DFT results

crystal & functional & remark & formation energy relative to W(s), CH$_{4}$(g), HF(g) and H$_{2}$(g) [eV] \\
\hline
W(C$_{2}$H$_{5}$)F$_{4}$/W(110) adsorption system & RPBE//rev-vdW-DF2 & the same calculation in rev-vdW-DF2 missed its lab check; some starts fell apart, so it may be short-lived & -1.01 \\